First-principles data

Formula & Space group & System & Method & Remark & Result \\
\hline
tetragonal TiNb9 intermetallic & P4/mmm & - & BEEF-vdW & - & N(E) within ~0.2 eV of EF 1.671 states/eV per atom \\
orthorhombic La4RuNi3 intermetallic & Pmm2 & - & GGA-PBEsol & - & N(E) within ~0.2 eV of EF 0.725 states/eV per atom; G_VRH 13.32 GPa; E_VRH 37.44 GPa; Hill-averaged Poisson ratio 0.405; polycrystalline longitudinal sound velocity 3.244 km/s; S-wave velocity of the polycrystalline material 1.294 km/s \\
monoclinic ordered Ge0.8Si0.2C & Cm & uniaxial strain ∥ [010]: +0.5% & r²SCAN & doubtful & N(E) within ~0.2 eV of EF 0.093 states/eV per atom \\
tetragonal Ti3MoAl2 intermetallic & P4/mmm & P = 4 GPa & r²SCAN & - & N(E) within ~0.2 eV of EF 0.608 states/eV per atom \\
Ag2Sn5 & C2/m & - & GGA-PBEsol & - & N(E) within ~0.2 eV of EF 0.437 states/eV per atom \\
monoclinic Rh2MnSe6 (rhodium manganese selenide) & C2/m & - & GGA-PBEsol & - & N(E) within ~0.2 eV of EF 0.428 states/eV per atom; spin polarisation near the Fermi level -38.07 %; largest local spin magnetic moment μ_spin 1.787 Bohr magnetons \\
hexagonal Ta2RuC (tantalum ruthenium carbide) & P63/mmc & P = 15 GPa & r²SCAN & - & N(E) within ~0.2 eV of EF 0.518 states/eV per atom \\
monoclinic Ni4Pd3In3 intermetallic & P2/m & - & rVV10 & - & N(E) within ~0.2 eV of EF 0.788 states/eV per atom \\